Calculated properties

We ran r²SCAN on magnesium chromium selenide (MgCr2Se4) (Fd-3m) and found that its conduction band edge spin splitting is 0.59 eV.
When lutetium chromium selenide (LuCrSe3) (Fddd) is calculated with r²SCAN+rVV10, the conduction band edge spin splitting is 0.04 eV.
When FeTeBr7 (P1) is calculated with r²SCAN+rVV10, the conduction band edge spin splitting is 0.00 eV.
When magnesium iron oxide (Mg4Fe3O7) (R3) is calculated with r²SCAN+rVV10, the conduction band edge spin splitting is 0.00 eV.